Computed values

Within DFT (PBEsol), zinc-blende Si0.5Sn0.5 is found to have a longitudinal acoustic velocity (polycrystalline average) of 4.993 km/s, an isotropic aggregate V_S of 2.913 km/s and a Debye characteristic temperature from elastic data of 320.9 K.
Within DFT (PBEsol), the (100) surface of MgAs2O6 in P42/mnm (8.9 Å film) is found to have a mean nearest-neighbor separation of 1.822 Å, a z_max − z_min of the slab's atomic positions of 8.868 Å and a min. internuclear distance of 1.684 Å.